DFT results

[PBEsol] ZrS₂(0 1 0) slab (space group No. 14), slab thickness = 12.7 Å: average nearest-neighbor distance ⟨dNN⟩ = 2.469 angstrom, extent of the slab's atomic coordinates along the surface normal = 11.39 angstrom, shortest interatomic distance = 2.338 angstrom